Simulation summary

aminated monoclinic HfO2(001), with 3.8 bridging NH2 and 3.8 bridging OH per nm², reaction C4H9S* → C4H8 + S* + H* at a full inhibitor layer of butanethiol (bound by BuSH + NH2* → C4H9S* + NH3; 3.8 per nm²), 1.06 nm² cell by r2SCAN+rVV10 (remark: this method missed its lab check on layers' densities and losses; other bonds change too; the slab has a lower form) => reaction energy (to the adsorbed products) 1.75 eV, reaction energy (to the separated products) 2.20 eV, desorption energy of the gaseous product 0.45 eV